DFT results

DFT-PBE run on L12 Ag₃Mg finished: electronic density of states near the Fermi level (within about 0.2 eV) = 0.286 states/eV per atom, ⟨v_F⟩ = 12.78 10⁵ m/s
HSE06@PBE run on InAlPAs in P3m1 finished: calculated E_gap = 1.96 eV
optB86b-vdW run on B32 GaLi finished: B_0 = 44 GPa
revTPSS run on rock-salt BaS in Fm3̄m finished: m_e* = 0.43 m0